formula; symmetry; theory; remark; ΔEf [eV/atom]
NbSi7C8; P3m1; PBEsol; doubtful: it includes the strain energy of another functional's geometry; -0.14
Li5AgCl6; C2/m; PBE+D3; doubtful: it includes the strain energy of another functional's geometry; -1.69
Hf3Co4Ni2Si6; C2/m; PBE; doubtful: it includes the strain energy of another functional's geometry; -0.71
Ge4PbC3; P3m1; PBEsol; doubtful: it includes the strain energy of another functional's geometry; 0.83
ordered Zr0.5Ti0.5N; C2/m; r2SCAN; doubtful: it includes the strain energy of another functional's geometry; -1.91
BaSrZnAs2; P3m1; r2SCAN; doubtful: it includes the strain energy of another functional's geometry; -0.98
ordered Mg0.5Cd0.5S0.75Se0.25; P3m1; SevenNet-l3i5 (machine-learned potential); -; -1.00
Pd8Pb3Si; P-6m2; SevenNet-0 (machine-learned potential); -; -0.30
Ba2LaTaO6; R-3; PBE; -; -3.06
Sc5InN6; C2/m; r2SCAN; -; -1.82
ordered MnS0.5Te0.5; R-3m; PBEsol; "not the ground state; doubtful: it includes the strain energy of another functional's geometry"; -0.14
MnFeNi; Cm; PET-OMat-S (machine-learned potential); -; 0.04
Sr2ZrTiO6; P4/mmm; PBEsol; -; -3.28
ZrSn3S8; P-3m1; rVV10; -; -0.80
Sc2InC MAX phase; -; PET-OMAD-S (machine-learned potential); -; -0.60
ordered Sn0.5Ge0.5O; P4mm; rev-vdW-DF2; -; -1.33
HfSnNO; R3m; LAK; doubtful: it includes the strain energy of another functional's geometry; -1.66
LuGa3O6; Cm; SevenNet-0 (machine-learned potential); -; -2.32
IrPt3Si4; Pm; PBE; -; -0.67
LiAg3; I4/mmm; SevenNet-l3i5 (machine-learned potential); -; -0.15
Hf2TiSe6; P-3m1; PBE+D3(BJ); -; -1.25
LiAgH2; I4_1/amd; rev-vdW-DF2; doubtful: it includes the strain energy of another functional's geometry; -0.04
CsSb2; Fd-3m; PET-OMAD-S (machine-learned potential); -; -0.33
RbNiInF6; Imma; PBE+U; -; -2.75